When PuOs2 (P63/mmc) is calculated with DFT (r2SCAN), the permittivity at 633 nm (ε1) is -1.1 and the permittivity at 633 nm (ε2) is 34.
When PtP2O6F2 (P-3, no. 147) is calculated with r2SCAN+rVV10, the elastic constant (C15) is 0.8 GPa.
When the cesium chromium plutonium chloride CsCrPuCl6 (C2, no. 5) is calculated with r2SCAN+U, the formation energy is -2.05 eV/atom.
When the lithium lead indium oxide LiPbInO4 (Imma, no. 74) is calculated with DFT (r2SCAN), the nearest neighbours (Li–O) is 2.13 Å, the nearest neighbours (Pb–O) is 2.17 Å and the nearest neighbours (In–O) is 2.19 Å.